formula	space group	method	result
BaVNiAs2	No. 119	MACE-MPA-0 (machine-learned potential)	stiffness matrix element C44 34.12 GPa; Poisson's ratio (Voigt–Reuss–Hill average) 0.290; longitudinal sound velocity vl (polycrystalline) 4.330 km s⁻¹; shear sound speed (polycrystalline) 2.353 km s⁻¹; Debye temperature (elastic) 282.2 K
BaMgAgGa	No. 160	PET-OMat-S (machine-learned potential)	stiffness matrix element C44 5.82 GPa; Poisson's ratio (Voigt–Reuss–Hill average) 0.344; longitudinal sound velocity vl (polycrystalline) 3.193 km s⁻¹; shear sound speed (polycrystalline) 1.557 km s⁻¹; Debye temperature (elastic) 169.7 K
Ti3Pd4In2	P-3m1	MACE-MPA-0 (machine-learned potential)	stiffness matrix element C44 28.11 GPa; Poisson's ratio (Voigt–Reuss–Hill average) 0.391; longitudinal sound velocity vl (polycrystalline) 4.282 km s⁻¹; shear sound speed (polycrystalline) 1.811 km s⁻¹; Debye temperature (elastic) 238.2 K
InAl4As4Sb	R3m	PET-OMAD-S+D3(BJ) (machine-learned potential)	stiffness matrix element C44 26.60 GPa; Poisson's ratio (Voigt–Reuss–Hill average) 0.298; HV (empirical estimate) 4.527 GPa; longitudinal sound velocity vl (polycrystalline) 4.870 km s⁻¹; shear sound speed (polycrystalline) 2.613 km s⁻¹; Debye temperature (elastic) 299.7 K